r2SCAN+SOC gives Lu2Au2In (space group P4/mbm, tetragonal) (remark: not checked against measurements; the phonons aren't converged; the lattice has imaginary phonons at 295 K in one or more functionals) a product ρλ of resistivity and mean free path (constant mean free path, along a) of 31.0 ×10⁻¹⁶ Ω m², a product ρλ of resistivity and mean free path (constant mean free path, along c) of 9.01 ×10⁻¹⁶ Ω m² and a product ρλ of resistivity and mean free path (constant mean free path, averaged over directions) of 17.1 ×10⁻¹⁶ Ω m².